Calculated properties

* Bi segregated to the coincidence interface between Mo(110) and Ru(0001), solute on the most compressed Mo site, 1 solute per 1.05 nm², 15:16 surface-cell match, 24.7° rotation, Ru strained 3% and 0.9%: DFT-r2SCAN (remark: not checked against measurements; an idealized interface, with no sites tried inside the Ru) segregation energy relative to a substitutional site in bulk Mo (negative = favorable segregation) -0.54 eV
* Ir at the Σ9 symmetric tilt boundary with GB plane (221) and tilt axis [11̄0] in bcc Mo, replacing the most tightly squeezed molybdenum atom, one solute atom for every 0.89 nm²: DFT-r2SCAN (remark: this method missed its lab check) segregation energy relative to a substitutional site in bulk Mo (negative = favorable segregation) -1.71 eV